Simulation summary

Compound, Symmetry, Case, Functional, Remark, Result
"orthorhombic antipolar Hf0.25Zr0.75O2 (space group No. 61, Pbca) containing silicon on 6.25% of its cation sites", -, "stress-free, one quasi-random Zr23Hf7Si2O64 cell", DFT (r2SCAN), not checked against measurements; a more distorted form of the stress-free polar phase is lower, relative energy with respect to the ferroelectric Pca2_1 phase 25.5 meV per formula unit
bare Rh(111), -, "ordered monolayer of the alkyne C10H18 (R-C≡CH → RCC* + ½ H2, R = octyl), 4.6 molecules per nm², 2 per cell", optB88-vdW on rev-vdW-DF2 geometries, this kind of calculation missed its lab check; such changes were mostly too negative; noisy by about 0.05 eV, work-function modification Δϕ due to the coating -1.42 eV
a-InGaZnO4 (6.9 OH/nm²), -, "band of the Ga-O stretch of OH bonded to Ga (the higher in wavenumber of 2 such; one mode per cell) at the reacting site before the step O-H* + O-AlMe2* → (O)2AlMe* + CH4 (earlier: AlMe3 monomer binds at O-H and loses Me as CH4), 1.2 nm² cell", DFT (PBEsol), "not checked against measurements; one small patch, and a learned potential made the glass; rough, from few k-points", total in-plane IR intensity per cell (both components added) 250 km/mol
B4 ZnO, -, "technetium atom occupying a zinc lattice site, in its lowest form at each charge", DD-r2SCAN, the spin is unsure; not checked against measurements, "relaxation volume (charge state +2, electron reservoir at the VBM) 10.2 Å³; defect relaxation volume in charge state +2 at EF = E_CBM 15.2 Å³; change in formation energy per unit tensile biaxial strain in the (001) plane for charge state +2 with the Fermi level at the valence band maximum -189 meV/%; strain derivative of the defect formation energy for uniaxial stress along [100] (tensile strain positive), charge state +2, EF at the VBM, minimum over defect orientations -55 meV/%; maximum strain derivative of the defect formation energy over orientations, uniaxial tension along [100], charge state +2, Fermi level at the VBM -46 meV/%"
cubic GaP, -, "nitrogen–vacancy complex (N_P–V_Ga), charge -2, spin 1/2, about C1 symmetry, nucleus: P with 4 Ga at 2.36 to 2.38 Å, 3.94 Å from the atom with the most spin", DD-PBE0 on HSE06 geometries, the isotropic part lacks core polarization, isotropic ³¹P hyperfine coupling constant 19.2 MHz; ³¹P anisotropic hyperfine coupling constant b (A∥ = a + 2b) 11.1 MHz
non-crystalline In–Ga–Zn oxide with [In]:[Ga]:[Zn] = 1:3:6, -, "Ga atom (neighbours O at 1.86, 1.88 and 1.91 Å; nearest metal Ga at 2.68 Å; 4.28 Å from the defect) with the most spin in its sphere at an O vacancy holding one H (charge 0; as H on metal; the missing O was bonded to 1 Ga and 3 Zn; nearest metals Zn at 1.5 Å, Ga at 2.0 Å, Zn at 2.5 Å, Ga at 3.1 Å and Zn at 3.1 Å)", DFT (r2SCAN), not checked against measurements; a learned potential made the glass; this method's Ga and In couplings were 30 to 70% too small in two measured radicals; the isotropic part lacks core polarization; this form is never the stable one in HSE06, isotropic component of the ⁶⁹Ga hyperfine coupling tensor 2194 MHz; smallest-magnitude principal component of the ⁶⁹Ga HFC tensor 2125 MHz; intermediate-magnitude principal value of the ⁶⁹Ga hyperfine tensor 2126 MHz; ⁶⁹Ga hyperfine coupling Azz (largest-magnitude principal value) 2331 MHz
zinc-blende InP, F-43m, "Rh on In's site, in its lowest form at each charge", DFT (r2SCAN), -, "one third of the trace of the isotropic elastic dipole tensor, Tr(P)/3, in the -1 charge state with the Fermi energy at the valence-band edge (positive if the defect expands the lattice) -6.2 eV"
short-circuited Mo(110)/Pca2_1-Hf0.5Zr0.5O2(001)/Mo(110) heterostructure, -, "8 cation planes thick, ordered alloy, bcc Mo strained to fit the film, abrupt single-domain model, polarization counted from cubic fluorite, with Mg in place of all the outermost cations and 1 O removed for each outermost cation at its top interface, polarized toward the top interface, planes counted from the interface that the polarization points away from", r2SCAN+rVV10, not checked against measurements; the film became distorted at an interface, out-of-plane polar cation–anion displacement in cation layer 2 0.30 Å; out-of-plane polar cation–anion displacement in cation layer 3 0.31 Å; out-of-plane polar cation–anion displacement in cation layer 4 0.31 Å; out-of-plane polar cation–anion displacement in cation layer 5 0.32 Å; out-of-plane polar cation–anion displacement in cation layer 6 0.31 Å; out-of-plane polar cation–anion displacement in cation layer 7 0.30 Å
monoclinic ZrO2, -, "scandium–tantalum complex (Sc_Zr–Ta_Zr), in its lowest form at each charge", DFT (r2SCAN), its two charges lie on unlike sites or axes; not checked against measurements, "acceptor ionization energy (1−/0) 4.06 eV; linear pressure coefficient of ε(0/-1) − E_VBM 15 meV/GPa; d(EC − ET)/dp, 0/-1 level -15 meV/GPa"
interstitial Cu atom diffusing along the (11-22) twin boundary of WC-prototype TaN, -, -, DFT (PBEsol), not checked against measurements, "defect segregation energy, E_seg, from the TaN bulk to the boundary (negative for attraction) -7.51 eV"
bare (001) face of tetragonal W2N adopting the β-Mo2N structure, -, "ordered monolayer of the amine C18H39N (R-NH2 → RNH2*, R = octadecyl), 3.64 molecules per nm², 2 per cell", r2SCAN+rVV10 on rev-vdW-DF2 geometries, this kind of calculation missed its lab check; such changes were mostly too negative, work-function modification Δϕ due to the coating -2.14 eV
the first intermediate in the aqueous cleavage of the Si-P bond of Si(OH)3-PH2 (a cluster model of phosphorus-doped silicon) by HF2⁻, -, "3 further explicit waters, etchant at 1 mol/L, associative path; at this point: adduct", B3LYP-D4/C-PCM, -, d(Si–P) for the bond to the leaving group 2.288 Å; internuclear separation R(Si–F) of the new bond 1.764 Å; ∠(new ligand–central atom–leaving group) 88 °
C-type (bixbyite) In2O3(111) without adsorbates, -, "F atom (in F5Mo; bonded to Mo, and to In of the surface; F-Mo 1.93 Å, F-surface In 2.30 Å; one of 2 alike) of reacted MoF6 (split into F5MoO (with O from the slab, on In) and F (on In)), coverage 0.56 per nm²", HSE06 ΔSCF on r2SCAN+rVV10 geometries, "its lab check passed, but had no case like this; other products may be lower; less sure, as electrons probably drifted into a level that the hole pulls down", "EB(F 1s) (adsorbate-free surface E_vac = 0, calibrated to one experimental line) 691.17 eV"
"three-step thermal ALD of Ti5Si3 with TiI4, Si2Cl6 and H2 pulses, in that order, on Ti5Si3(0001) with mixed Si–Ti termination", -, "doses: 10 Pa for 2 s then 100 Pa for 10 s then 100 Pa for 10 s, with 5 s purges", a mean-field microkinetic model on r2SCAN+rVV10//rev-vdW-DF2 (worse than guessing on published processes), "this model missed its lab check; some by-products' volatility is assumed; no growth of Ti5Si3; that may be false, as this functional puts deposition too far uphill; not yet steady", net Si atom uptake per ALD cycle at 200 °C 0.00 atoms/nm²; net Ti atom uptake per ALD cycle at 200 °C 0.00 atoms/nm²
MoI* → Mo* + I* step on Si-terminated Mo3Si(110) carrying a preadsorbed silicon density of 11.8 per nm², -, 1.35 nm² cell, r2SCAN+rVV10//rev-vdW-DF2, "the same calculation in rev-vdW-DF2 missed its lab check on clean surfaces' barriers; the surface itself rearranges; the barrier may be too high, as the path starts above the reactants' lowest state", "ETS − EIS, with the adsorbed reactant as initial state 0.60 eV; reverse barrier referenced to the products adsorbed separately 0.32 eV"
"TiF4 on the CH3-modified Al3Ti(110) slab (aluminum termination, initial CH3 surface density 7.1 per nm²)", -, 1.4 nm² cell, rev-vdW-DF2, the surface itself rearranges; the layer rearranges into a lower form than its reference; an adsorbed state may be short-lived; the layer has a lower arrangement that the search missed; the search may have missed a lower arrangement of the layer; the layer is metastable, nearest-neighbor distance from adsorbate Ti to surface Ti 2.71 Å; minimum bond length from adsorbed-species titanium to surface aluminum 2.78 Å; minimum bond length from adsorbed-species fluorine to surface aluminum 1.82 Å; length of the longest Ti-F bond within the adsorbed species 2.04 Å
zircon-type HfSiO4, -, "cobalt atom occupying a hafnium lattice site, charge +1, spin 3, about C1 symmetry, nucleus: O with 1 Si at 1.62 Å, 1 Co at 2.03 Å and 1 Hf at 2.11 Å, 2.03 Å from the atom with the most spin", PBEsol on HSE06 geometries, "a lower, rearranged state exists; the ground state is unsure", isotropic hyperfine parameter a for ¹⁷O -8.51 MHz; anisotropic ¹⁷O hyperfine coupling constant b (A∥ = a + 2b) -4.54 MHz; e²qQ/h for ¹⁷O 3.34 MHz; net unpaired spin inside the atomic Voronoi polyhedron 0.200 electrons
hydrogen-passivated Ge(100)-2×1 surface with one hydrogen atom on each dimer atom, -, "etch step (*Ge)2(*GeH)Ge(NH2) + H2O(g) → (*Ge)2Ge(NH2)(OH) + *GeH2 (H2O breaking the Ge-Ge dimer bond), 1.28 nm² cell", r2SCAN+rVV10, not checked against measurements, E_ads of the reactant (negative if bound) -0.45 eV; E(product) − E(separated reactants) -0.14 eV
W monomer on Nb(110), -, -, DFT (PBEsol), the same calculation in r2SCAN+rVV10 missed its lab check on metal adatoms, adsorption energy relative to the free atom (negative = bound) -6.736 eV
gas-phase protolysis Ru(C2H5)Cp(CO)2 + PH3 → Ru(C2H5)(PH2)(CO)2 + CpH, -, -, PBE0-D3(BJ)//ωB97X-D3(BJ), the same calculation in ωB97M-V missed its lab check on transition metals' reaction enthalpies, enthalpy of reaction at 298 K 154.4 kJ/mol
amorphous indium-gallium oxide (1:5 In:Ga), -, "defect-free, quenched sample 3", LAK ΔSCF on r2SCAN geometries, such values missed their lab check; a learned potential made the glass, "Δ[EB(O 1s) − EB(In 3d)] (mean binding energies, relative to crystalline In2O3) 0.43 eV; Δ(ΔBE) vs. crystalline β-Ga2O3 (mean O 1s BE minus mean Ga 2p BE) -0.10 eV"
rupture of the Si–N linkage upon HF2⁻ attack on Si(OH)3–NH2 (a molecular model of silicon nitride) in aqueous media, -, "1 further explicit water, etchant at 1 mol/L, associative path", B3LYP-D4/C-PCM, this method missed its lab check; with so few waters the barrier may be far off; ωB97M-V's Si-N barriers are far below those from measured etch rates, free energy rise between the two structures that determine the ωB97M-V barrier (25 °C) 60.1 kJ/mol
ferroelectric orthorhombic HfO2, -, "indium atom occupying a hafnium lattice site, charge 0, spin 1/2, about C1 symmetry, nucleus: O with 1 In at 2.07 Å and 2 Hf at 2.08 to 2.14 Å, 2.91 Å from the atom with the most spin", PBEsol on HSE06 geometries, "a lower, rearranged state exists; the electron may be partly the host's own", isotropic hyperfine parameter a for ¹⁷O -3.33 MHz; anisotropic ¹⁷O hyperfine coupling constant b (A∥ = a + 2b) -6.85 MHz; e²qQ/h for ¹⁷O -3.24 MHz; net unpaired spin inside the atomic Voronoi polyhedron 0.042 electrons
"initial intermediate of aqueous F⁻ cleavage of the Si-N bond in Si(OH)3-NHSiH3, a cluster model for silicon nitride", -, "6 further explicit waters, etchant at 1 mol/L, associative path; at this point: adduct", ωB97M-V/SMD//B3LYP-D4, -, "Si–N(leaving group) Wiberg bond index 0.74; net atomic charge of the silicon centre from intrinsic atomic orbitals 1.85 e; net atomic charge of the leaving N from IAO population analysis -1.19 e; WBI(Si–F, new bond) 0.42"